DFT results

Task: estimate the r²SCAN result for Zr₃TiCo₂Ge₂ in Pm (remark: doubtful: the cell and its end members may not have kept one structure).
Answer: energy of mixing from Zr2CoGe and Ti2CoGe in the Pmc21 structure 11.43 meV/atom

Task: estimate the HSE12s result for the MnAl (110) surface in Pm-3m (18.5 Å thick film).
Answer: work function 4.15 eV